With PBE0-D3(BJ)//ωB97X-D3(BJ), we obtain for the gas-phase dissociative ionization e⁻ + SbH(tBu)2 → SbH(tBu) + tBu⁺ + 2 e⁻ (remark: not checked against measurements) a thermodynamic threshold energy at 0 K of 8.64 eV.